| Formula | Symmetry | Functional | Result |
|---|---|---|---|
| Sc$_3$S$_4$ | #12 | r2SCAN | elastic modulus c$_{11}$ 117 GPa; elastic modulus c$_{12}$ 43.9 GPa; elastic modulus c$_{13}$ 38.7 GPa; elastic modulus c$_{22}$ 155 GPa; elastic modulus c$_{23}$ 28.5 GPa; elastic modulus c$_{33}$ 148 GPa |
| AgGaO(SO$_4$) | #15 | r2SCAN | elastic modulus c$_{44}$ 10.6 GPa; elastic modulus c$_{55}$ 50.6 GPa; elastic modulus c$_{66}$ 12.2 GPa; elastic modulus c$_{15}$ -0.6 GPa; elastic modulus c$_{25}$ -11.1 GPa; elastic modulus c$_{35}$ -39.7 GPa |
| Zr$_5$TiZn$_6$ | #65 | r2SCAN | elastic modulus c$_{11}$ 202 GPa; elastic modulus c$_{12}$ 40.7 GPa; elastic modulus c$_{13}$ 95.0 GPa; elastic modulus c$_{22}$ 201 GPa; elastic modulus c$_{23}$ 94.9 GPa; elastic modulus c$_{33}$ 147 GPa |
| AlCr2S4 | Fd-3m | r2SCAN | elastic modulus c$_{11}$ 120 GPa; elastic modulus c$_{12}$ 73.0 GPa; elastic modulus c$_{44}$ 51.1 GPa |
| Ba$_2$AlH$_7$ | #15 | r2SCAN | elastic modulus c$_{11}$ 74.8 GPa; elastic modulus c$_{12}$ 17.0 GPa; elastic modulus c$_{13}$ 22.1 GPa; elastic modulus c$_{22}$ 52.1 GPa; elastic modulus c$_{23}$ 26.2 GPa; elastic modulus c$_{33}$ 54.0 GPa |
| HgC$_4$N$_2$H$_4$Br$_2$ | #74 | r2SCAN+rVV10 | elastic modulus c$_{44}$ 2.0 GPa; elastic modulus c$_{55}$ 8.1 GPa; elastic modulus c$_{66}$ 1.6 GPa |
| Ag$_7$Zn | #225 | r2SCAN | elastic modulus c$_{11}$ 122 GPa; elastic modulus c$_{12}$ 95.4 GPa; elastic modulus c$_{44}$ 44.0 GPa |
| Zr$_2$IrPt | #38 | r2SCAN | elastic modulus c$_{11}$ 270 GPa; elastic modulus c$_{12}$ 174 GPa; elastic modulus c$_{13}$ 167 GPa; elastic modulus c$_{22}$ 184 GPa; elastic modulus c$_{23}$ 139 GPa; elastic modulus c$_{33}$ 280 GPa |